gallium vacancy near the interface of SiO₂ with the two polar faces of Al₀.₂₅Ga₀.₇₅N, depth 1.2 Å in Al₀.₂₅Ga₀.₇₅N, interface 2 = N-polar (0001̄) Al₀.₂₅Ga₀.₇₅N meeting SiO₂, 4 N nearest neighbours by hybrid DFT (HSE06) (remark: one site in one model; the defect moves or rebonds away from this site; includes a wider rearrangement of the stack; not converged with the cell's size; this method missed its lab check; includes rebonding) -> ε_vert(+4→+3) − E_VBM(Al₀.₂₅Ga₀.₇₅N) 0.89 eV, structural relaxation energy after vertical charging, q = +4 to q = +3 0.65 eV, offset ΔQ of the potential energy minima in the configuration coordinate diagram, +4/+3 6.8 amu^½ Å